Calculated properties

silicon (100) surface in the 2×1 reconstruction with one fluorine atom at each end of every dimer, etch step (*Si)2(*SiF)SiF + Cl2(g) → (*Si)2SiClF + *SiClF (Cl2 breaking the Si-Si dimer bond), A_cell = 1.18 nm² by r2SCAN+rVV10 => Si-Cl distance at the TS (shorter of the two bonds formed) 2.64 Å, transition-state Si-Cl distance, longer of the two bonds made 4.60 Å, TS bond distance of the Cl–Cl bond cleaved in the reaction 2.13 Å, TS bond distance of the Si–Si bond cleaved in the reaction 2.66 Å